First-principles data

Formula	Space group	Case	Theory	Result	experiment
monoclinic double perovskite HoO6Sr2Ta	-	-	HSE06	atomic volume 14.0 Å³/atom	-
Rb2HgMnCl6	Fm-3m	transition: Néel	r2SCAN+U fit to orders	θCW (fit to energies of magnetic configurations) -127 K; width of the magnon spectrum from mapping the energies of magnetic orders onto a spin model 9 meV; magnon velocity from energy mapping 6.9 km/s	-
FKRaTe	#129	-	HSE06	formation enthalpy -2.29 eV atom⁻¹	-
As3Cd2I	#15	-	HSE06	theoretical electronic band gap 1.43 eV	-
IrMnNa2O6	#148	-	a learned potential, which relaxed it where DFT didn't	equilibrium volume predicted by a machine-learned interatomic potential 10.27 Å³/atom; formation energy E_f from a purely MLIP-based relaxation -1.332 eV atom⁻¹; ΔE_hull from MLFF-only structural relaxation 110 meV per atom	-
NaSc(CN2)2	Pbcn	-	HSE06, on the structure from r2SCAN	optical dielectric constant ε∞ calculated with HSE06 3.71	-
B2BaF8	#89	-	HSE06	theoretical Eg^dir 9.52 eV	-
CsO5V2	#11	-	r2SCAN	formation enthalpy -2.58 eV atom⁻¹	-
BeKSi	#187	-	r2SCAN	maximum local magnetic moment 0.08 μB; saturation magnetisation μ_0M_s 0.06 T; absolute value of the spin polarization at EF 20 %; ferromagnetic stabilization energy relative to the lowest competing magnetic order 6.8 meV per magnetic atom	-
O3TiZr2	#174	-	r2SCAN	formation enthalpy -2.83 eV atom⁻¹	-
CrMnN4Sr3	#5	-	r2SCAN+rVV10	formation enthalpy -0.88 eV atom⁻¹	-
F2Pb	#189	gap: HSE06, wavelength: 589, thickness: 500	r2SCAN+rVV10 with independent particles and HSE06's gap, at 589 nm	real refractive index (589 nm) 1.95; refractive-index anisotropy at 589 nm 0.021	F2Pb (phase not stated): refractive index 1.7 (infrared)
FeK2O4Si	#7	-	r2SCAN+U	net magnetic moment μ 0.00 μB per atom	-
CoSc3	#63	-	PBEsol	atomic volume 19.5 Å³/atom	-
Ca(BH4)2	P42/m	-	HSE06	atomic volume 9.3 Å³/atom	-
SrMoO4	F-43m	-	HSE06	theoretical electronic band gap 6.11 eV	-
Cu2O3	#167	-	r2SCAN	atomic volume 9.4 Å³/atom	-
CuGe4Na3	#59	-	PBE	E_hull (compound itself excluded from the hull) -9 meV per atom	-
Ca2EuO6Sb	#146	-	r2SCAN	maximum local magnetic moment 5.95 μB; saturation magnetisation μ_0M_s 0.51 T; ferromagnetic stabilization energy relative to the lowest competing magnetic order 1 meV per magnetic atom	-
B2Be	#186	-	r2SCAN	atomic volume 7.6 Å³/atom	-
CoO2Rb	#14	-	r2SCAN+U	atomic volume 17.6 Å³/atom	-
B4Na2PdRh3	#5	-	r2SCAN	atomic volume 14.1 Å³/atom	-
Ba3HfS7Sn	#173	-	r2SCANh	formation enthalpy -1.90 eV atom⁻¹	-
BeRe3Si2Ti3	#189	-	PBE	formation enthalpy -0.60 eV atom⁻¹	-